First-principles data

- h-boron nitride, nitrogen on the boron site (NB), expt. lattice, Q = +2: DFT (r2SCAN) (remark: such values missed their lab check, which had only other elements) initial-state B 1s binding-energy shift from the perfect crystal (mean over 6 atoms 2.5 Å from the defect's centre) 2.77 eV, initial-state B 1s binding-energy shift from the perfect crystal (one atom 3.6 Å from the defect's centre) 1.05 eV